{"compound": "Ba3ZnGa", "space_group": "Cmcm", "method": "r2SCAN+rVV10", "per-atom electron population of the occupied Ba(5p) states": 6.0, "normalized first moment of the occupied Ba 5p projected density of states about EF [eV]": -14.17, "per-atom electron population of the occupied Zn(3d) states": 10, "normalized first moment of the occupied Zn 3d projected density of states about EF [eV]": -7.29, "per-atom electron population of the occupied Ga(4s) states": 1.7, "normalized first moment of the occupied Ga 4s projected density of states about EF [eV]": -5.51}
{"compound": "Ir4InSn6", "space_group": "I-42m", "method": "r2SCAN", "per-atom electron population of the occupied Sn(5s) states": 1.4, "normalized first moment of the occupied Sn 5s projected density of states about EF [eV]": -8.21, "per-atom electron population of the occupied Sn(5p) states": 2.5, "normalized first moment of the occupied Sn 5p projected density of states about EF [eV]": -4.17}
{"compound": "BiNpBr₆", "space_group": "C2/m, #12", "method": "r2SCAN+rVV10", "per-atom electron population of the occupied Bi(6s) states": 2.0, "DOS-weighted average of E − E_VBM over occupied Bi 6s states [eV]": -10.90, "per-atom electron population of the occupied Bi(6p) states": 2.0, "per-atom electron population of the occupied Np(6d) states": 1.7, "per-atom electron population of the occupied Np(5f) states": 4.2, "DOS-weighted average of E − E_VBM over occupied Np 5f states [eV]": -0.33}
{"compound": "K₃U₂HfS₆", "space_group": "C2/m, #12", "method": "r2SCAN", "per-atom electron population of the occupied K(3p) states": 6.0, "normalized first moment of the occupied K 3p projected density of states about EF [eV]": -15.58, "per-atom electron population of the occupied U(6d) states": 2.2, "per-atom electron population of the occupied U(5f) states": 3.1, "normalized first moment of the occupied U 5f projected density of states about EF [eV]": -0.90, "per-atom electron population of the occupied Hf(5d) states": 2.7}
{"compound": "W₅Cr", "space_group": "Cmmm, #65", "method": "r2SCAN", "per-atom electron population of the occupied W(5d) states": 4.9, "normalized first moment of the occupied W 5d projected density of states about EF [eV]": -3.19, "per-atom electron population of the occupied Cr(3d) states": 5.2, "normalized first moment of the occupied Cr 3d projected density of states about EF [eV]": -2.20}
{"compound": "Nb₅Ni", "space_group": "Cmmm, #65", "method": "r2SCAN", "per-atom electron population of the occupied Nb(4d) states": 4.3, "normalized first moment of the occupied Nb 4d projected density of states about EF [eV]": -2.01, "per-atom electron population of the occupied Ni(3d) states": 8.7, "normalized first moment of the occupied Ni 3d projected density of states about EF [eV]": -2.21}
{"compound": "SrIn2SnBr6", "space_group": "R3", "method": "r2SCAN+rVV10", "per-atom electron population of the occupied In(5s) states": 2.0, "DOS-weighted average of E − E_VBM over occupied In 5s states [eV]": -2.25, "per-atom electron population of the occupied In(5p) states": 0.8, "per-atom electron population of the occupied Sn(5s) states": 2.0, "DOS-weighted average of E − E_VBM over occupied Sn 5s states [eV]": -5.04, "per-atom electron population of the occupied Sn(5p) states": 1.4}
{"compound": "LaV₂O₆(IO₃)", "space_group": "Pbcm, #57", "method": "r2SCAN", "per-atom electron population of the occupied La(5d) states": 1.0, "DOS-weighted average of E − E_VBM over occupied La 5d states [eV]": -2.87, "per-atom electron population of the occupied La(4f) states": 0.2, "DOS-weighted average of E − E_VBM over occupied La 4f states [eV]": -1.82, "per-atom electron population of the occupied V(3d) states": 2.9, "DOS-weighted average of E − E_VBM over occupied V 3d states [eV]": -3.11}
{"compound": "In₂NCl₂", "space_group": "C2/m, #12", "method": "r2SCAN+rVV10", "per-atom electron population of the occupied Cl(3p) states": 5.4, "DOS-weighted average of E − E_VBM over occupied Cl 3p states [eV]": -3.61}
{"compound": "Mn₂ZrF₈", "space_group": "C2/m, #12", "method": "r2SCAN+U", "per-atom electron population of the occupied Mn(3d) states": 5.1, "DOS-weighted average of E − E_VBM over occupied Mn 3d states [eV]": -1.59, "per-atom electron population of the occupied Zr(4d) states": 1.5, "DOS-weighted average of E − E_VBM over occupied Zr 4d states [eV]": -5.44, "per-atom electron population of the occupied F(2p) states": 5.6, "DOS-weighted average of E − E_VBM over occupied F 2p states [eV]": -4.18}
{"compound": "Sr₂Mn₂O₄Te", "space_group": "Pnma, #62", "method": "r2SCAN", "per-atom electron population of the occupied Te(5p) states": 5.2, "DOS-weighted average of E − E_VBM over occupied Te 5p states [eV]": -2.01}
{"compound": "Sr6InGa", "space_group": "I4/mmm", "method": "r2SCAN", "per-atom electron population of the occupied Ga(4p) states": 2.9, "normalized first moment of the occupied Ga 4p projected density of states about EF [eV]": -1.11}
{"compound": "Tl₂Ru₂O₇ pyrochlore", "method": "r2SCAN", "per-atom electron population of the occupied Tl(6s) states": 1.0, "DOS-weighted average of E − E_VBM over occupied Tl 6s states [eV]": -5.89, "per-atom electron population of the occupied Tl(6p) states": 0.7, "DOS-weighted average of E − E_VBM over occupied Tl 6p states [eV]": -4.68, "per-atom electron population of the occupied Ru(4d) states": 5.8, "DOS-weighted average of E − E_VBM over occupied Ru 4d states [eV]": -3.88}
{"compound": "ScRhCuSi₂", "space_group": "I4̄m2, #119", "method": "r2SCAN", "per-atom electron population of the occupied Sc(3d) states": 1.9, "normalized first moment of the occupied Sc 3d projected density of states about EF [eV]": -2.08, "per-atom electron population of the occupied Rh(4d) states": 8.5, "normalized first moment of the occupied Rh 4d projected density of states about EF [eV]": -3.25, "per-atom electron population of the occupied Cu(3d) states": 9.7, "normalized first moment of the occupied Cu 3d projected density of states about EF [eV]": -3.86}
{"compound": "Y₃Ir₂AuZn₃", "space_group": "P6̄2m, #189", "method": "r2SCAN", "per-atom electron population of the occupied Zn(3d) states": 10, "normalized first moment of the occupied Zn 3d projected density of states about EF [eV]": -7.36}
{"compound": "C₁₂H₁₀Br₃N₃O₂", "space_group": "P1̄, #2", "method": "r2SCAN+rVV10", "per-atom electron population of the occupied C(2p) states": 2.4, "DOS-weighted average of E − E_VBM over occupied C 2p states [eV]": -6.02, "per-atom electron population of the occupied H(1s) states": 0.5, "DOS-weighted average of E − E_VBM over occupied H 1s states [eV]": -7.17, "per-atom electron population of the occupied O(2p) states": 4.8, "DOS-weighted average of E − E_VBM over occupied O 2p states [eV]": -4.09}
{"compound": "La₂Pd₃AuSn₄", "space_group": "P4̄m2, #115", "method": "r2SCAN", "per-atom electron population of the occupied Au(5d) states": 9.6, "normalized first moment of the occupied Au 5d projected density of states about EF [eV]": -5.03, "per-atom electron population of the occupied Sn(5s) states": 1.4, "normalized first moment of the occupied Sn 5s projected density of states about EF [eV]": -7.69, "per-atom electron population of the occupied Sn(5p) states": 2.8, "normalized first moment of the occupied Sn 5p projected density of states about EF [eV]": -2.92}
{"compound": "RbGaAs", "space_group": "C2/m, #12", "method": "r2SCAN+rVV10", "per-atom electron population of the occupied Rb(4p) states": 6.0, "DOS-weighted average of E − E_VBM over occupied Rb 4p states [eV]": -12.45, "per-atom electron population of the occupied Ga(4s) states": 1.1, "DOS-weighted average of E − E_VBM over occupied Ga 4s states [eV]": -6.45, "per-atom electron population of the occupied Ga(4p) states": 2.0, "per-atom electron population of the occupied As(4s) states": 1.6}
{"compound": "BaAg2SnSb2", "space_group": "P-3m1", "method": "r2SCAN+rVV10", "per-atom electron population of the occupied Sn(5p) states": 2.2, "normalized first moment of the occupied Sn 5p projected density of states about EF [eV]": -3.72, "per-atom electron population of the occupied Sb(5s) states": 1.7, "normalized first moment of the occupied Sb 5s projected density of states about EF [eV]": -9.27, "per-atom electron population of the occupied Sb(5p) states": 4.1, "normalized first moment of the occupied Sb 5p projected density of states about EF [eV]": -2.47}
{"compound": "K₂AgVS₄", "space_group": "Fddd, #70", "method": "r2SCAN+rVV10", "per-atom electron population of the occupied S(3p) states": 4.8, "DOS-weighted average of E − E_VBM over occupied S 3p states [eV]": -2.27}
{"compound": "YNi₂Si₃", "space_group": "I4/mmm, #139", "method": "r2SCAN", "per-atom electron population of the occupied Y(4d) states": 2.3, "normalized first moment of the occupied Y 4d projected density of states about EF [eV]": -2.92, "per-atom electron population of the occupied Ni(3d) states": 8.9, "normalized first moment of the occupied Ni 3d projected density of states about EF [eV]": -2.50, "per-atom electron population of the occupied Si(3p) states": 2.9, "normalized first moment of the occupied Si 3p projected density of states about EF [eV]": -3.69}
{"compound": "CaMg₂Se₃", "space_group": "Immm, #71", "method": "r2SCAN", "per-atom electron population of the occupied Se(4p) states": 5.4, "DOS-weighted average of E − E_VBM over occupied Se 4p states [eV]": -1.93}
{"compound": "In₂SiS₃", "space_group": "P1̄, #2", "method": "r2SCAN+rVV10", "per-atom electron population of the occupied In(5s) states": 1.8, "DOS-weighted average of E − E_VBM over occupied In 5s states [eV]": -3.14, "per-atom electron population of the occupied In(5p) states": 1.1, "per-atom electron population of the occupied Si(3p) states": 2.2, "per-atom electron population of the occupied S(3p) states": 4.6, "DOS-weighted average of E − E_VBM over occupied S 3p states [eV]": -3.45}
{"compound": "Cr2Rh5", "space_group": "C2/c", "method": "r2SCAN", "per-atom electron population of the occupied Cr(3d) states": 4.9, "normalized first moment of the occupied Cr 3d projected density of states about EF [eV]": -2.22, "per-atom electron population of the occupied Rh(4d) states": 8.2, "normalized first moment of the occupied Rh 4d projected density of states about EF [eV]": -3.14}
{"compound": "CsRbSn₂Sb₂", "space_group": "P3m1, #156", "method": "r2SCAN+rVV10", "per-atom electron population of the occupied Cs(5p) states": 5.9, "DOS-weighted average of E − E_VBM over occupied Cs 5p states [eV]": -10.08, "per-atom electron population of the occupied Rb(4p) states": 6.0, "DOS-weighted average of E − E_VBM over occupied Rb 4p states [eV]": -12.46, "per-atom electron population of the occupied Sn(5s) states": 1.6, "DOS-weighted average of E − E_VBM over occupied Sn 5s states [eV]": -6.96}
{"compound": "YCuSi3", "space_group": "P2/m", "method": "r2SCAN", "per-atom electron population of the occupied Y(4d) states": 2.3, "normalized first moment of the occupied Y 4d projected density of states about EF [eV]": -3.25, "per-atom electron population of the occupied Cu(3d) states": 9.7, "normalized first moment of the occupied Cu 3d projected density of states about EF [eV]": -4.76, "per-atom electron population of the occupied Si(3p) states": 2.9, "normalized first moment of the occupied Si 3p projected density of states about EF [eV]": -4.24}
{"compound": "V₈Cr₂Mn", "space_group": "C2/m, #12", "method": "r2SCAN", "per-atom electron population of the occupied V(3d) states": 4.0, "normalized first moment of the occupied V 3d projected density of states about EF [eV]": -1.59, "per-atom electron population of the occupied Cr(3d) states": 5.3, "normalized first moment of the occupied Cr 3d projected density of states about EF [eV]": -1.61, "per-atom electron population of the occupied Mn(3d) states": 5.9, "normalized first moment of the occupied Mn 3d projected density of states about EF [eV]": -1.89}
{"compound": "Sc₈GeP₃Te₄", "space_group": "R3̄m, #166", "method": "r2SCAN", "per-atom electron population of the occupied P(3p) states": 4.1, "normalized first moment of the occupied P 3p projected density of states about EF [eV]": -3.46, "per-atom electron population of the occupied Te(5s) states": 1.7, "normalized first moment of the occupied Te 5s projected density of states about EF [eV]": -12.24, "per-atom electron population of the occupied Te(5p) states": 4.7, "normalized first moment of the occupied Te 5p projected density of states about EF [eV]": -3.85}
{"compound": "Cd₂Br₃F", "space_group": "C2/m, #12", "method": "r2SCAN+rVV10", "per-atom electron population of the occupied Cd(4d) states": 10, "DOS-weighted average of E − E_VBM over occupied Cd 4d states [eV]": -6.84, "per-atom electron population of the occupied Br(4p) states": 5.6, "DOS-weighted average of E − E_VBM over occupied Br 4p states [eV]": -1.43, "per-atom electron population of the occupied F(2p) states": 5.8, "DOS-weighted average of E − E_VBM over occupied F 2p states [eV]": -2.99}
{"compound": "AgZnGa", "space_group": "C2/m, #12", "method": "r2SCAN", "per-atom electron population of the occupied Ag(4d) states": 9.8, "normalized first moment of the occupied Ag 4d projected density of states about EF [eV]": -5.32, "per-atom electron population of the occupied Zn(3d) states": 10, "normalized first moment of the occupied Zn 3d projected density of states about EF [eV]": -7.75, "per-atom electron population of the occupied Ga(4s) states": 1.5, "normalized first moment of the occupied Ga 4s projected density of states about EF [eV]": -6.08}
{"compound": "aravaipaite (Pb₃AlF₉·H₂O)", "space_group": "P1̄, #2", "method": "r2SCAN", "per-atom electron population of the occupied O(2p) states": 5.0, "DOS-weighted average of E − E_VBM over occupied O 2p states [eV]": -3.56, "per-atom electron population of the occupied H(1s) states": 0.3, "DOS-weighted average of E − E_VBM over occupied H 1s states [eV]": -6.58, "per-atom electron population of the occupied F(2p) states": 5.6, "DOS-weighted average of E − E_VBM over occupied F 2p states [eV]": -2.73}
{"compound": "C₉H₁₂O₃S", "space_group": "P2₁, #4", "method": "r2SCAN+rVV10", "per-atom electron population of the occupied S(3p) states": 3.8, "DOS-weighted average of E − E_VBM over occupied S 3p states [eV]": -3.04}